DFT results

Formula & System & Functional & Remark & ⁹¹Zr nuclear quadrupole coupling constant (NQCC) [MHz] & Asymmetry parameter η & Voronoi atomic spin population ρ [electrons] & PAW-sphere s spin population of the atom [electrons] & d-orbital spin population in the atom's PAW sphere [electrons] \\
\hline
baddeleyite (zirconia) & interstitial O (Oᵢ), charge +1, spin 1/2, about C1 symmetry, nucleus: Zr with 7 O at 2.07 to 2.27 Å, 3.25 Å from the atom with the most spin & DFT-HSE06 & this charge is never the stable one & -14.6 & 0.58 & -0.003 & -0.001 & -0.002 \\